First-principles data

- CrSbS8 in P1: DFT (PBE) calculated density 2.19 g/cm^3, formation energy ΔE_cp relative to the most competing phases 32 meV/atom, atomisation energy per atom 3.37 eV per atom